Simulation summary

transition state of the gas-phase oxygen transfer MoCl4 + N2O → MoOCl4 + N2, on the S = 1 surface by ωB97X-D3(BJ) -> N-O distance (breaking bond) 1.43 angstrom, Mayer bond order of the breaking N–O bond 0.80, d(Mo–O) of the forming bond 1.96 angstrom, Mayer bond order of the forming Mo-O bond 0.85